{"formula": "PtAl", "sg": "P213", "case": "free-standing 0.46 nm diameter [110] nanowire, 8 atoms per repeat, as Al4Pt4, 300 K, current along the wire", "xc": "PBEsol + non-self-consistent spin-orbit coupling on rescaled r2SCAN geometries", "remark": "not checked against measurements; partly reconstructed from the ideal cut; gapped, so only thermal carriers conduct and the value is very unsure", "ballistic conductance [G₀]": 0.103, "ballistic conductance per cross-sectional area [×10¹⁵ S/m²]": 0.0475, "ratio to the bulk's ballistic conductance per area": 0.238, "ratio to the bulk's conductivity (at the same constant relaxation time)": 0.143}